{"formula": "an O vacancy with added N near the interface of amorphous SiO2 on amorphous InGaZnO4 (model 2)", "case": "2.3 Å into the amorphous InGaZnO4 from interface 1", "xc": "r2SCAN meta-GGA", "remark": "one site in one model; a metastable level in HSE06; the glass itself may hold the carrier; includes a wider rearrangement of the stack; an unsure charge correction; the same calculation in HSE06 missed its lab check", "ε(+3/+2) − E_VBM, a-InGaZnO4 [eV]": 0.04}
{"formula": "Al substituting for Ga near the a-Al2O3/a-InGaZnO4 interface", "case": "interface 1, depth 2.2 Å into a-InGaZnO4, 5 oxygen neighbors", "xc": "HISS", "remark": "one site in one model; a metastable level in HSE06; includes a wider rearrangement of the stack; involves a charge at which the stack's own anions bond to each other; the same calculation in HSE06 missed its lab check", "ε(+2/+1) − E_VBM, a-InGaZnO4 [eV]": 2.42}